Calculated properties

At the r2SCAN level, F<sub>9</sub>HgTl<sub>3</sub>Zn<sub>2</sub> in P-3m1, trigonal shows an EFG tensor eigenvalue V<sub>zz</sub> for Hg of -4.86 ×10²¹ V/m², a Hg-site field-gradient asymmetry parameter of 0.00, a Hg quadrupolar coupling constant C<sub>Q</sub> (absolute value) of 45.5 MHz and a highest ν<sub>NQR</sub>(Hg) of 22.7 MHz. At the HSE06+SOC level, gallium(III) sulfide (Ga<sub>2</sub>S<sub>3</sub>) in R-3m, rhombohedral shows an intrinsic a-axis conductivity per unit relaxation time (σ<sub>a</sub>/τ) at T = 600 K of 0.0012 ×10¹⁸ per Ω m s, an intrinsic a-axis conductivity per unit relaxation time (σ<sub>a</sub>/τ) at T = 900 K of 0.057 ×10¹⁸ per Ω m s, an intrinsic electrical conductivity in the c direction divided by the relaxation time at 600 K of 0.0011 ×10¹⁸ per Ω m s and an intrinsic electrical conductivity in the c direction divided by the relaxation time at 900 K of 0.043 ×10¹⁸ per Ω m s. At the r²SCAN with HSE06 band edges level, Ca on the Zn site in Ca<sub>2</sub>O<sub>3</sub>Zn in Cmc2<sub>1</sub>, orthorhombic (in the growth that favours it most) shows a formation energy ΔE<sub>f</sub> with the Fermi level at the center of the bandgap of 0.49 eV. At the r2SCAN level, ordered Ba<sub>0.5</sub>Sr<sub>1.5</sub>Zn in P4mm, tetragonal shows a plasma frequency ω<sub>p</sub> of 2.93 eV, a √⟨v_F²⟩ of 4.82 ×10⁵ m/s, an interconnect figure of merit ρλ of 29.2 ×10⁻¹⁶ Ω m², a smallest principal plasma frequency of 1.93 eV, a largest principal plasma frequency of 3.32 eV and a ρλ product along the best axis of 22.9 ×10⁻¹⁶ Ω m².